Computed values

Cu<sub>2</sub>CoNi (I-4m2)
functional: PET-OMat-S (machine-learned potential)
remark: without LO-TO splitting
highest Γ-point phonon frequency: 271 cm-1